DFT results

formula	space group	case	method	remark	result
Nb2Mn3Al	P6_3/mmc	Hf dopant on a Nb site (Hf(Nb)), substitution level 1/12	HSE06 hybrid DFT	-	DOS within ~0.4 eV of E_F 0.549 states/eV per atom; spin polarisation in the vicinity of the Fermi level 7.04 %; total spin magnetic moment of the cell 51.1 μ_B; largest local magnetic moment (spin contribution) 3.938 μ_B
TiMo2S6	Cm	-	HSE06+D3(BJ)	-	DOS within ~0.4 eV of E_F 0.122 states/eV per atom
CaIrO3	P6322	V substituting for Ir, 1 in 6	DFT (PBEsol)	-	substitution energy E_sub -5.7 eV
(100)-oriented Ti2Pd2Ag surface	P4/mbm	d_slab = 14.8 Å	HISS	doubtful: it includes the strain energy of another functional's geometry	γ_surf 2.0 J/m²
InAuCuBi	P3m1	-	DFT (PBEsol)	-	ΔH_f -0.1 eV per atom
(100)-oriented HfTiZnGa surface	I-4m2	d_slab = 6.2 Å	r2SCAN+SOC	-	γ_surf 1.8 J/m²
(100)-oriented HfTi3P2 surface	I4mm	d_slab = 5.4 Å	SevenNet-0 (machine-learned potential)	-	γ_surf 1.7 J/m²
CaAlSiO4F	C2/c	Ni substituting for Al, 1 in 6	r2SCAN meta-GGA	-	lattice parameter a 6.456 Å; b lattice parameter 8.532 Å; cell parameter along the c axis 6.960 Å; average of the 6 shortest interatomic distances from the doping site 1.952 Å; relative change in volume per atom 0.926 %
RuNiAl	Cmcm	-	DFT (PBEsol)	-	lattice parameter a 3.591 Å; b lattice parameter 11.09 Å; cell parameter along the c axis 3.779 Å; D_calc 8.243 g/cc; average nearest-neighbor distance 2.563 Å; shortest interatomic contact 2.558 Å
Ni2VPO7	Cm	neutral vanadium antisite on the Ni site, 33 atoms per supercell	r2SCAN meta-GGA	-	total spin magnetic moment of the cell 13 μ_B; largest local magnetic moment (spin contribution) 1.695 μ_B
Li2PbGeSe4	I-42m	-	optPBE-vdW	doubtful: it includes the strain energy of another functional's geometry	ΔH_f -0.8 eV per atom
In2Ga6P7As	R3m	B dopant on a Ga site (B(Ga)) (site 6 of 6), substitution level 1/18	r2SCAN+SOC	doubtful: it includes the strain energy of another functional's geometry	substitution energy E_sub 1.7 eV